{"formula": "Se vacancy with added O near the interface of amorphous HfO2 on monolayer WSe2", "case": "z = 1.6 Å into the WSe2 monolayer, with z = 0 at interface 1", "xc": "HSE06+D3(BJ)", "remark": "one site in one model; shallow levels aren't counted", "stable charge across the gap of monolayer WSe2 [e]": 0.00}